DFT results

According to HSE06 ΔSCF on r²SCAN+rVV10 geometries, a surface Hf atom (bonded to 7 O; 1.6 Å below the adsorbate-free surface's top heavy atom) beside intact adsorbed CO on hydroxylated (1̄11) face of monoclinic-phase HfO₂ bearing 2.3 terminal and 2.3 bridging OH groups per square nanometer (surface coverage 0.76 nm⁻²) (remark: its lab check passed, but had no case like this; its calibration, in a metal, may not carry over; less sure for a transition metal in a compound) has an E_B(Hf 4f7/2) (adsorbate-free surface E_vac = 0, calibrated to one experimental line) of 21.65 eV.
At the PBEsol ΔSCF on r²SCAN+rVV10 geometries level, a Hf atom (in C11H24HfN3; bonded to 3 N and 5 C, and to O of the surface) of reacted HfCp(NMe2)3 (turned into C11H24HfN3 (with H from the slab, on O)) on a-SiO₂ functionalized with OH at 4.1 groups/nm² (surface coverage 0.69 nm⁻²) (remark: its lab check passed, but had no case like this; one small patch, and a learned potential made the glass; the surface is metastable, as it has a lower form; its calibration, in a metal, may not carry over; other products may be lower; less sure for a transition metal in a compound) shows an E_B(Hf 4f7/2) (adsorbate-free surface E_vac = 0, calibrated to one experimental line) of 20.86 eV.